{"compound": "ZnPdPtSc", "space_group": "I-4m2", "system": "neutral scandium vacancy (V_{Sc}), pure-element reservoirs, 32-atom supercell", "method": "DFT (r2SCAN)", "defect formation enthalpy ΔHf [eV]": 3.2}
{"compound": "ZnAu4Sr2Si3", "space_group": "P-4m2", "system": "neutral silicon on the gold site (Si_{Au}) (site 1 of 3), pure-element reservoirs, 30-atom supercell", "method": "r2SCAN+D3(BJ)", "defect formation enthalpy ΔHf [eV]": 0.7}
{"compound": "Al3Ru", "space_group": "P4_2/mnm", "method": "hybrid DFT (HSE06)", "calculated electronic band gap [eV]": 0.5}
{"compound": "ZrMoN", "space_group": "P4/nmm", "system": "(100) surface, 4.8 Å film", "method": "DFT-LDA", "remark": "doubtful: it includes the strain energy of another functional's geometry", "specific surface energy [J/m2]": 3.3}